First-principles data

| formula | symmetry | functional | remark | mixing enthalpy with respect to P63mc InN and P63mc GaN [meV per atom] |
|---|---|---|---|---|
| ordered In0.25Ga0.75N | Cm | LDA | doubtful: it includes the strain energy of another functional's geometry | 51.21 |
| ordered In0.75Ga0.25N | Cm | HSE06 | doubtful: it includes the strain energy of another functional's geometry | 47.51 |
| ordered In0.5Ga0.5N | Cm | GFN1-xTB (tight binding) | - | -55.49 |